Simulation summary

crystal & space group & system & functional & distance from the Ag atom to its nearest neighbour, Sb (charge +1) [Å] \\
\hline
zinc-blende InSb & F-43m & interstitial Ag & DD-RSH-CAM & 2.88 \\